Calculated properties

At the r²SCAN+U+rVV10 level, CsTl2MnBr8 (space group No. 10) shows a Js of 0.097 T and a spin polarization P at the Fermi energy of 79 %.

According to r²SCAN, Mg3CrHf2N6 (space group C2/m) has a Js of 0.18 T and a spin polarization P at the Fermi energy of 99 %.

At the r²SCAN level, YFe5 (space group No. 216) shows a Js of 1.64 T and a spin polarization P at the Fermi energy of -83 %.

At the r²SCAN level, V4FeGe3 (space group No. 140) shows a Js of 0.30 T and a spin polarization P at the Fermi energy of -25 %.

At the r²SCAN level, FePt7Cu4 (space group No. 12) shows a Js of 0.33 T and a spin polarization P at the Fermi energy of -11 %.

According to r²SCAN+rVV10, C20H22N2NiO10S2 (space group No. 2) has a Js of 0.042 T.

According to r²SCAN, Ca8Ga2Al (space group No. 12) has a Js of 0.028 T and a spin polarization P at the Fermi energy of 55 %.

According to r²SCAN, V3Mn4Fe (space group No. 123) has a Js of 0.76 T and a spin polarization P at the Fermi energy of -34 %.

At the r²SCAN level, ScNi6Al6 (space group No. 71) shows a Js of 0.032 T and a spin polarization P at the Fermi energy of 17 %.

According to r²SCAN, V5NiRu6 (space group No. 71) has a Js of 0.055 T and a spin polarization P at the Fermi energy of 60 %.

At the r²SCAN level, Sc2Co2In (space group No. 65) shows a Js of 0.24 T and a spin polarization P at the Fermi energy of 3 %.

At the r²SCAN+rVV10 level, Rb4Ce3InS8 (space group No. 166) shows a Js of 0.074 T and a spin polarization P at the Fermi energy of 85 %.

At the r²SCAN level, Li4BaCu3F12 (space group No. 204) shows a Js of 0.16 T.

At the r²SCAN level, Sc8SnSb5 (space group I-4) shows a Js of 0.18 T and a spin polarization P at the Fermi energy of 91 %.

At the r²SCAN level, Am2O2At (space group C2/m) shows a Js of 1.30 T and a spin polarization P at the Fermi energy of 100 %.

According to r²SCAN+U, CsAg2CeBr6 (space group No. 146) has a Js of 0.034 T.

At the r²SCAN level, Na3Li2PuO6 (space group No. 12) shows a Js of 0.086 T.

At the r²SCAN level, La3RuGe (space group Pm) shows a Js of 0.016 T and a spin polarization P at the Fermi energy of 2 %.

According to r²SCAN+U, Rb3Y3NpO8 (space group No. 166) has a Js of 0.13 T.

According to r²SCAN, Y4InGa3 (space group No. 25) has a Js of 0.057 T and a spin polarization P at the Fermi energy of 39 %.

At the r²SCAN level, MnPt5Sb (space group No. 123) shows a Js of 0.46 T and a spin polarization P at the Fermi energy of 19 %.

According to r²SCAN, La4Ge2As (space group No. 122) has a Js of 0.034 T and a spin polarization P at the Fermi energy of 20 %.

At the r²SCAN level, PuCoSb (space group F-43m) shows a Js of 0.71 T.

At the r²SCAN level, Zr6MnAu2 (space group No. 189) shows a Js of 0.020 T and a spin polarization P at the Fermi energy of 5 %.